Simulation summary

## Nb$_{2}$Ta$_{4}$Si$_{2}$C$_{7}$P in No. 8, middle pair
r²SCAN results
shortest P–P distance: 3.282 Å

## AuPtCa$_{2}$ in No. 123, (110)-oriented surface, 9.9 Å film
PBEsol results
remark: doubtful
mean density of states in a window of roughly ±0.2 eV centred on E$_{F}$: 0.473 states/eV per atom

## GaFe$_{6}$ in No. 166, (0001)-oriented surface, 17.1 Å film
r²SCAN results
⟨d$_{NN}$⟩: 2.441 Å
vertical distance between the film's topmost and bottommost nuclei: 16.53 Å
smallest interatomic separation: 2.404 Å

## BiHgAs, (11$\bar{2}$0)-oriented slab, about 8 Å thick
HSE06 results
calculated VBM–CBM gap: 0.9 eV

## Nb6Si5 in C2/c, Ta substituting for Nb (8-fold site), 1 in 24
PBEsol results
mean density of states in a window of roughly ±0.4 eV centred on E$_{F}$: 0.528 states/eV per atom

## RbCdInCl6 in P312, neutral Cl interstitial, 27-atom cell, from the pure elements
PBEsol results
formation energy: 0.8 eV

## Ga$_{5}$In$_{3}$P$_{7}$As in No. 8, neutral In vacancy ($\mathrm{V_{In}}$) (site 2 of 3), 32-atom cell
r²SCAN results
average nearest-neighbor outward relaxation at the defect site: -0.129 Å
displacement d$_{max}$ of the most displaced host atom: 0.370 Å

## Pd$_{2}$Nb$_{3}$ in No. 139, (101)-oriented surface, 11.0 Å film
MS-B86bl results
mean density of states in a window of roughly ±0.2 eV centred on E$_{F}$: 0.956 states/eV per atom

## Bi$_{2}$Sr$_{2}$O$_{2}$Se$_{3}$ in No. 12, As-on-Se substitution ($\mathrm{As_{Se}}$) (10-fold site), 1 in 9
HSE06 results
ΔE$_{sub}$: 2.2 eV

## MgCdHgS3 in Imm2, (010) surface, 8.2 Å film
MS-PBEl results
ionization energy: 5.8 eV

## Mg3La3Cu3As5P in P31m
HSE06 results
calculated VBM–CBM gap: 1.0 eV

## InZn$_{3}$Hf$_{2}$ in No. 69, neutral Zn vacancy ($\mathrm{V_{Zn}}$) (next to 6 Hf, 3 In and 2 Zn), 36-atom cell, from the pure elements
vdW-DF3-opt2 results
remark: doubtful: it includes the strain energy of another functional's geometry
formation energy: 1.9 eV

## Cd$_{3}$MgS$_{2}$Te$_{2}$ in No. 8
LDA results
cell volume per atom: 28 Å^3/atom

## AgPd$_{2}$Zr in No. 123, (110)-oriented surface, 9.7 Å film
vdW-DF-cx results
mean density of states in a window of roughly ±0.2 eV centred on E$_{F}$: 0.439 states/eV per atom

## rutile tin dioxide, (101)-oriented surface, 10.7 Å film
TASK results
CBM depth below vacuum: 5.4 eV
expt.: SnO2 (rutile, P42/mnm): electron affinity 4.5 eV (approximate, from conduction band minimum versus vacuum)

## Cd$_{4}$MgSe$_{2}$Te$_{3}$ in No. 8, (010)-oriented surface, 8.9 Å film
HISS results
calculated VBM–CBM gap: 2.7 eV

## GaTa$_{5}$Si$_{2}$ in No. 140, neutral Ga vacancy ($\mathrm{V_{Ga}}$), 32-atom cell, from the pure elements
optB88-vdW results
remark: doubtful: it includes the strain energy of another functional's geometry
formation energy: 3.8 eV

## Sn$_{5}$Mg$_{2}$ in No. 127, Pb-on-Sn substitution ($\mathrm{Pb_{Sn}}$) (site 1 of 2), 5% Pb
r²SCAN results
remark: doubtful
mean density of states in a window of roughly ±0.4 eV centred on E$_{F}$: 0.443 states/eV per atom

## Ge3Si6C in R3m, (11-20) surface, 3.7 Å film
r²SCAN results
CBM depth below vacuum: 4.5 eV

## ZrMgSb$_{2}$ in No. 164, Ag-on-Mg substitution ($\mathrm{Ag_{Mg}}$), 1 in 9
HSE06 results
mean density of states in a window of roughly ±0.4 eV centred on E$_{F}$: 0.244 states/eV per atom

## Ni$_{5}$YB$_{2}$ in No. 71
PBEsol results
mean density of states in a window of roughly ±0.4 eV centred on E$_{F}$: 0.532 states/eV per atom

## Ta$_{2}$TeSe$_{2}$ in No. 6
PET-OMat-S (machine-learned potential) results
B$_{0}$: 32 GPa

## Fe2Pt2Pd5 in C2/m, (010) surface, 3.8 Å film
PBEsol results
work function φ: 5.0 eV

## Ga$_{3}$InN$_{2}$As$_{2}$ in No. 35, neutral Ga vacancy ($\mathrm{V_{Ga}}$) (site 2 of 2), 32-atom cell
WC results
mean density of states in a window of roughly ±0.4 eV centred on E$_{F}$: 0.181 states/eV per atom